Simulation summary

* MgPd2Al [P4/mmm]: r2SCAN EFG asymmetry (Al) 0.00, absolute value of eQV_zz/h at the aluminum nucleus 2.40 MHz, highest NQR transition frequency for Al 0.721 MHz
* NaCu3V4O12 [Im-3]: r2SCAN EFG asymmetry (V) 0.00, absolute value of eQV_zz/h at the vanadium nucleus 1.68 MHz, highest NQR transition frequency for V 0.359 MHz, V_zz(O) -3.57 ×10²¹ V/m², EFG asymmetry (O) 0.28, absolute value of eQV_zz/h at the oxygen nucleus 2.21 MHz
* Cu3PO4 [P-43m]: r2SCAN EFG asymmetry (O) 0.00, absolute value of eQV_zz/h at the oxygen nucleus 5.39 MHz, highest NQR transition frequency for O 1.62 MHz
* KLiRuF6 [P312]: r2SCAN EFG asymmetry (Ru) 0.00, absolute value of eQV_zz/h at the ruthenium nucleus 281 MHz, highest NQR transition frequency for Ru 84.4 MHz, V_zz(F) 13.0 ×10²¹ V/m², EFG asymmetry (F) 0.28
* La4Ag2ZnAl [R-3m]: r2SCAN EFG asymmetry (Al) 0.00, absolute value of eQV_zz/h at the aluminum nucleus 1.31 MHz, highest NQR transition frequency for Al 0.393 MHz
* Mg2Co3Ni [R-3m]: r2SCAN EFG asymmetry (Ni) 0.00, absolute value of eQV_zz/h at the nickel nucleus 9.92 MHz, highest NQR transition frequency for Ni 4.96 MHz
* spinel CoCr2O4: r2SCAN+U EFG asymmetry (O) 0.00, absolute value of eQV_zz/h at the oxygen nucleus 0.913 MHz, highest NQR transition frequency for O 0.274 MHz
* Sn2AsP [R-3m]: r2SCAN EFG asymmetry (P) 0.00